We ran DFT-r2SCAN on HfZrFeGe2 (space group C2/m) and found that its absolute local spin moment on Fe including SOC is 2.10 μ_B.